Calculated properties

CuFe2Se4 (C2/m, monoclinic) was studied in PBEsol+DMFT, where its max. long-lived d moment (PM state) equals 0.746 μB, its maximum short-time (τ = 0) d-shell moment equals 1.856 μB and its quasiparticle mass enhancement equals 1.767.
Within PBEsol+DMFT, Zr2NiS4 (Cm, monoclinic) (-3% uniaxial strain along [010]) is found to have a max. long-lived d moment (PM state) of 0.021 μB and a maximum short-time (τ = 0) d-shell moment of 1.006 μB.
Within PBEsol+DMFT, Ni2CoAl4 (P4/mmm, tetragonal) is found to have a max. long-lived d moment (PM state) of 0.377 μB, a maximum short-time (τ = 0) d-shell moment of 1.357 μB and a quasiparticle mass enhancement of 1.396.
FeCu2 (Fmmm, orthorhombic) (on the lattice of FeIr2) was studied in PBEsol+DMFT, where its max. long-lived d moment (PM state) equals 2.522 μB and its maximum short-time (τ = 0) d-shell moment equals 2.719 μB.
Within PBEsol+DMFT, FeIrN4 (P2_12_12, orthorhombic) is found to have a max. long-lived d moment (PM state) of 0.719 μB, a maximum short-time (τ = 0) d-shell moment of 1.743 μB and a quasiparticle mass enhancement of 1.615.
Within PBEsol+DMFT, Fe3Ir8 (C2/m, monoclinic) (+3.38% shear strain between [001] and [010]) is found to have a max. long-lived d moment (PM state) of 1.204 μB, a maximum short-time (τ = 0) d-shell moment of 2.156 μB and a quasiparticle mass enhancement of 1.820.
Within PBEsol+DMFT, HfZrMoO6 (Cm, monoclinic) is found to have a max. long-lived d moment (PM state) of 1.760 μB and a maximum short-time (τ = 0) d-shell moment of 2.171 μB.
Within PBEsol+DMFT, NiAuCu3In (P3m1, trigonal) is found to have a max. long-lived d moment (PM state) of 0.147 μB, a maximum short-time (τ = 0) d-shell moment of 0.968 μB and a quasiparticle mass enhancement of 1.359.